Calculated properties

Task: estimate the RPBE//r2SCAN+rVV10 result for the reaction N(surface) + 2 H2O(g) → 2 O(surface) + NH3(g) + 1/2 H2(g) on ZrN(100), starting from the clean surface, with 1.2 N per nm² each exchanged for 2 O (in-plane supercell area: 0.84 nm2) (remark: not checked against measurements).
Answer: integral reaction energy at this coverage, averaged from zero coverage -1.27 eV

Q: What does rev-vdW-DF2//r2SCAN+rVV10 give for the reaction F(g) → F(surface) on Pd(111) slab, initially bare, with F surface coverage of 1.3 atoms per square nanometre (in-plane supercell area: 0.79 nm2) (remark: r2SCAN+rVV10 missed its lab check; its electronic state is in doubt; r2SCAN+rVV10's magnetism here may be an artefact)?
A: The integral reaction energy at this coverage, averaged from zero coverage is -3.34 eV.

Q: What does RPBE//r2SCAN+rVV10 give for the reaction HBr(g) → Br(surface) + 1/2 H2(g) on initially bare Si-Co-Si-trilayer-terminated CoSi2(111) after adsorption of 12.8 Br per nm² (in-plane supercell area: 1.10 nm2) (remark: not checked against measurements; a rebuilt layer, which a real surface needn't reach)?
A: The integral reaction energy at this coverage, averaged from zero coverage is -0.45 eV.

Q: What does r2SCAN+rVV10 give for the reaction HCl(g) → HCl(surface, split or whole) on GaN (0001) face bearing NH3 on one in four first-layer Ga atoms and NH2 on all the others, once it has adsorbed 1.0 HCl/nm² (in-plane supercell area: 1.05 nm2) (remark: not checked against measurements; a rebuilt layer, which a real surface needn't reach; the polar slab has an unscreened field)?
A: The integral reaction energy at this coverage, averaged from zero coverage is -1.48 eV.